formula; space group; system; functional; unit-cell parameter a [Å]; c-axis length [Å]; ⟨d⟩ from the doped site to its 3 NNs [Å]; change in cell volume per atom [%]
Sr2IrNi; R3m, rhombohedral; Rh_Ir defect, 1 of 7 replaced; r²SCAN; 4.180; 24.39; 2.444; 0.070